First-principles data

r2SCAN+rVV10 run on tetragonal InCuSiSe4 (I-4, No. 82) finished: heat capacity per unit mass at constant volume and 298 K = 0.310 J/g·K